{"compound": "Mg2RuH4", "space_group": "Cmcm", "system": "Na substituting for Mg, 1 in 16", "method": "HSE", "calculated widest DOS gap near the Fermi level E_F [eV]": 1.304, "calculated HOMO-LUMO gap [eV]": 0.000}
{"compound": "RhBO3", "space_group": "R-3c, rhombohedral", "system": "Pb_{Rh} center, substitution level 1/8", "method": "mBJ", "calculated widest DOS gap near the Fermi level E_F [eV]": 1.114, "calculated HOMO-LUMO gap [eV]": 0.000}